| Formula | Space group | Case | Functional | Remark | Result |
|---|---|---|---|---|---|
| Ir2FeTi3 (1 0 1) surface | P4/mmm, No. 123 | 14.0 Å film | TASK | - | electronic DOS in a window of about ±0.2 eV centered on the Fermi energy 0.547 states/eV per atom |
| Sc4RhPd2Ga | R-3m | (10-10) surface, 4.0 Å film | DFT-r2SCAN | - | electronic DOS in a window of about ±0.2 eV centered on the Fermi energy 0.670 states/eV per atom |
| Ni3La2Si2 | C2/m, No. 12 | - | DFT (LDA) | - | electronic DOS in a window of about ±0.2 eV centered on the Fermi energy 0.722 states/eV per atom |
| Sc4IrCu2Al | R-3m | (10-10) surface, 6.6 Å film | DFT (LDA) | - | electronic DOS in a window of about ±0.2 eV centered on the Fermi energy 0.740 states/eV per atom |
| AlGa3Co4 (1 1 0) surface | P4/mmm, No. 123 | 10.0 Å film | DFT-r2SCAN | - | electronic DOS in a window of about ±0.2 eV centered on the Fermi energy 0.549 states/eV per atom |
| PdIrNb2 | - | (110)-oriented slab, about 8 Å thick | DFT-HSE06 | - | electronic DOS in a window of about ±0.2 eV centered on the Fermi energy 0.602 states/eV per atom |
| Sn2Zn2La3 | Immm, No. 71 | - | optPBE-vdW | - | electronic DOS in a window of about ±0.2 eV centered on the Fermi energy 0.860 states/eV per atom |
| InPtRhHf (1 0 0) surface | I-4m2, No. 119 | 6.3 Å film | v2-sregTM | - | electronic DOS in a window of about ±0.2 eV centered on the Fermi energy 0.796 states/eV per atom |
| MnRh6Al5 | Cmmm | (010) surface, 6.3 Å film | HSE12s | - | electronic DOS in a window of about ±0.2 eV centered on the Fermi energy 0.267 states/eV per atom; largest local spin magnetic moment μ_spin 4.318 μB |
| Ag2RhSr4 | - | (110)-oriented slab, about 13 Å thick (on the ordered crystal's own axes), with Ca for the outermost Sr | DFT (LDA) | - | electronic DOS in a window of about ±0.2 eV centered on the Fermi energy 0.660 states/eV per atom |
| NbHf3CN2 (1 0 0) surface | I4mm, No. 107 | 4.5 Å film | DFT-r2SCAN | doubtful | electronic DOS in a window of about ±0.2 eV centered on the Fermi energy 0.465 states/eV per atom |
| Pt4Si (1 0 0) surface | P4/nmm, No. 129 | 7.9 Å film | DFT (LDA) | doubtful | electronic DOS in a window of about ±0.2 eV centered on the Fermi energy 0.757 states/eV per atom |
| Al2Cu2Ag (1 0 0) surface | P4/mbm, No. 127 | 10.7 Å film | DFT-HSE06 | - | electronic DOS in a window of about ±0.2 eV centered on the Fermi energy 0.151 states/eV per atom |
| BaMoFeP2 | I-4m2 | (100) surface, 7.7 Å film | mTASK | - | electronic DOS in a window of about ±0.2 eV centered on the Fermi energy 0.286 states/eV per atom; spin polarisation of the electronic states near the Fermi level -4.68 %; largest local spin magnetic moment μ_spin 2.787 μB |
| SnCu2Sc2 (1 1 0) surface | Cmmm, No. 65 | 11.8 Å film | r2SCAN+SOC | - | electronic DOS in a window of about ±0.2 eV centered on the Fermi energy 0.707 states/eV per atom |
| TaGa2Al | - | (100) film, about 11 Å thick ({110} on the underlying tetragonal axes), with Sn for the outermost Al | DFT-r2SCAN | - | electronic DOS in a window of about ±0.2 eV centered on the Fermi energy 0.374 states/eV per atom |
| MoW4Ta (0 0 1) surface | P21/m, No. 11 | 15.5 Å film | optB88-vdW | - | electronic DOS in a window of about ±0.2 eV centered on the Fermi energy 0.570 states/eV per atom |
| CoPtNi2 | P4mm | (110) surface, 5.5 Å film | DFT-HSE06 | - | electronic DOS in a window of about ±0.2 eV centered on the Fermi energy 0.334 states/eV per atom; spin polarisation of the electronic states near the Fermi level -22.48 %; largest local spin magnetic moment μ_spin 2.412 μB |
| Ru2WTa3 | - | (101)-oriented slab, about 9 Å thick ({310} on the underlying cubic axes) | HSE03 | - | electronic DOS in a window of about ±0.2 eV centered on the Fermi energy 0.607 states/eV per atom |
| W2IrRh | P4/mmm | (110) surface, 7.7 Å film | SG4 | - | electronic DOS in a window of about ±0.2 eV centered on the Fermi energy 0.982 states/eV per atom |
| Al2Ru3Mo (1 1 0) surface | P4/mmm, No. 123 | 6.3 Å film | DFT (LDA) | - | electronic DOS in a window of about ±0.2 eV centered on the Fermi energy 0.975 states/eV per atom |
| InIr2Hf (1 0 0) surface | I4/mmm, No. 139 | 6.4 Å film | r2SCAN+D3(BJ)+SOC | - | electronic DOS in a window of about ±0.2 eV centered on the Fermi energy 0.705 states/eV per atom |
| MoWNbTa | - | (110)-oriented slab, about 9 Å thick, with Ru for the outermost Mo | DFT-PBEsol | - | electronic DOS in a window of about ±0.2 eV centered on the Fermi energy 0.822 states/eV per atom |
| TaNbWMo3 | P21/m | (100) surface, 13.5 Å film | DFT-PBEsol | doubtful | electronic DOS in a window of about ±0.2 eV centered on the Fermi energy 0.647 states/eV per atom |
| ZnAu5Sr (1 0 0) surface | I-4m2, No. 119 | 7.1 Å film | DFT-PBEsol | doubtful | electronic DOS in a window of about ±0.2 eV centered on the Fermi energy 0.253 states/eV per atom |
| Zr6IrCu5 | Cmmm | (010) surface, 13.6 Å film | DFT-HSE06 | - | electronic DOS in a window of about ±0.2 eV centered on the Fermi energy 0.716 states/eV per atom |
| Ca4Au5In | P4/mmm | (110) surface, 5.0 Å film | HISS | doubtful | electronic DOS in a window of about ±0.2 eV centered on the Fermi energy 0.423 states/eV per atom |
| Pd2Sc2Ge | C2/c, No. 15 | - | DFT-r2SCAN | - | electronic DOS in a window of about ±0.2 eV centered on the Fermi energy 0.450 states/eV per atom |
| La3ZnN | R-3c | (11-20) surface, 7.0 Å film | r2SCAN+D3(BJ) | - | electronic DOS in a window of about ±0.2 eV centered on the Fermi energy 0.673 states/eV per atom |
| GaRuMnTa (1 1 0) surface | F-43m, No. 216 | 4.3 Å film | DFT-PBEsol | - | electronic DOS in a window of about ±0.2 eV centered on the Fermi energy 0.833 states/eV per atom; spin polarisation of the electronic states near the Fermi level -46.76 %; largest local spin magnetic moment μ_spin 2.546 μB |
| Al2NbZr3C2 (11-20) surface | P3m1, No. 156 | 6.5 Å film | DFT-HSE06 | - | electronic DOS in a window of about ±0.2 eV centered on the Fermi energy 0.416 states/eV per atom |
| Al3IrHf3Si2 (10-10) surface | P-62m, No. 189 | 11.3 Å film | DFT-HSE06 | - | electronic DOS in a window of about ±0.2 eV centered on the Fermi energy 0.380 states/eV per atom |